DFT results

A lithium atom occupying a zinc lattice site neighboring a tin atom occupying a gallium lattice site in InGaZnO₄ [P2/m, monoclinic] (Ga and Zn ordered in rows, charge 0, atom: Li with 5 O at 1.92 to 2.47 Å, part of the defect) was studied in r²SCAN, where its QTAIM atomic charge of Li in the ground state equals 0.86 e.